Simulation summary

According to strained cells' levels (r2SCAN, without spin-orbit coupling), Cu2ZnSiSe3S (Cm, No. 8) has an electron DP constant of 6.4 eV.
At the DFT-r2SCAN level, WCrSi4 (P6_422, No. 181) shows a ρ of 7.66 g/cm3, an E_compound − E_competing phases of 71 meV/atom and an atomisation energy per atom of 5.24 eV per atom.
At the r2SCAN+U level, SrCo2(AsO4)2 (P-1, No. 2) shows a K0 of 73 GPa.
At the DFT-HSE06 level, Ba6Sr3Pb3Cu6Sn6Sb2S32 (R3) shows a cell volume per atom of 25.8 Å3/atom.
According to DFT-r2SCAN, Be2Si8C9 (P-4m2, No. 115) has a cell volume per atom of 9.8 Å3/atom.
According to r2SCAN+U, NbMoO4 (Pbcn) has a theoretical direct band gap of 1.89 eV.
According to DFT-r2SCAN, Sc3Zr5Ti (P-62m, No. 189) (remark: the magnetic order is undecided) has a total magnetic moment per atom of 0.00 μB/atom.
At the r2SCAN+rVV10 level, the (012) surface of Tl5SrTiNbSe8 (P2_12_12, No. 18) shows a surface energy of 0.31 J/m2.
At the DFT-r2SCAN level, K3OsN3 (P6_3/m, No. 176) shows a heat of formation of -0.28 eV per atom.
According to DFT-r2SCAN, HfSnO4 (Pc, No. 7) has a total magnetic moment per atom of 0.00 μB/atom.
According to Boltzmann equation in r2SCAN, with La's mass set to 232, LaFe3IrSb12 (R-3, No. 148) (temperature: 300, mass of: La, mass: 232.0) has an orientation-averaged phonon thermal conductivity at 300 K from the Boltzmann transport equation using r²SCAN and a modified mass for one element of 2.77 W/m·K, a largest eigenvalue of κ_lat (r2SCAN, phonon BTE, T = 300 K, one element's mass altered) of 2.81 W/m·K, a κ_lat along the lowest-conductivity axis (T = 300 K, BTE, r²SCAN, mass of one atomic species changed) of 2.74 W/m·K, a κL,max/κL,min at 300 K (r²SCAN, BTE, mass of one element modified) of 1.03, a mean phonon thermal conductivity of the isotopically pure crystal at 300 K from the Boltzmann transport equation in r2SCAN, with the mass of one element altered of 2.78 W/m·K and a r²SCAN BTE mode-averaged phonon linewidth normalized by frequency at 300 K with mass substitution on one element of 0.86 %.
At the DFT-r2SCAN level, Na3Mg6Al(PO4)6 (R-3c, No. 167) shows a ρ of 3.39 g/cm3, an E_compound − E_competing phases of 46 meV/atom and an atomisation energy per atom of 5.37 eV per atom.